formula; case; theory; remark; result
H-covered Ge(001)-2×1; reaction SnCl2(g) + H* → SnHCl2* (insertion in a surface bond) at a surface Ge atom, 2.56 nm² cell; HSE06-D3(BJ)//r2SCAN+rVV10 with a CCSD(T) cluster correction; not checked against measurements; "reactant adsorption energy (negative if bound) -0.80 eV; energy of reaction, from isolated reactants to product -0.71 eV"
α-cristobalite SiO2(101) with 4.9 single silanols per nm²; "reaction O-SiH2(NEt2)* + O3 → O-SiH(NEt2)(OOOH)* (oxidant's insertion; following O-H* + SiH2(NEt2)2 → O-SiH2(NEt2)* + HNEt2; the grafted Si is bonded to one O of the surface), 1.63 nm² cell"; rev-vdW-DF2//r2SCAN+rVV10; not checked against measurements; "reactant adsorption energy (negative if bound) -0.49 eV; energy of reaction, from isolated reactants to product -3.27 eV; best-site reaction energy, separated reactants to product (best of the sites found) -3.55 eV"
β-Si₃N₄(0001) surface with 6.0 NH₂/nm² and 6.0 NH/nm²; "reaction N-InMe2* + N2H4 → N-InMe(NHNH2)* + CH4 (co-reactant's ligand exchange; following N-H* + InMe3 → N-InMe2* + CH4; the grafted In is bonded to one N and two NH2 of the surface), slab area 1.50 nm² per cell"; RPBE//r2SCAN+rVV10; "not checked against measurements; includes a rearrangement of the surface; other bonds change too"; E_ads before reaction (negative = bound) -0.61 eV
α-Al₂O₃(0001), hydroxylated, 15.3 bridging OH groups/nm²; reaction O-H* + Sb(NMe2)3 → O-Sb(NMe2)2* + HNMe2 (first ligand exchange), periodic surface cell, 1.37 nm²; RPBE//r2SCAN+rVV10; not checked against measurements; "reactant adsorption energy (negative if bound) 0.51 eV; E(separated products) − E(separated reactants) 0.18 eV; energy change from the separated reactants to the separated products, at the energetically preferred site found 0.02 eV; product-complex energy relative to the separated reactants (products adsorbed, not yet desorbed) 1.27 eV"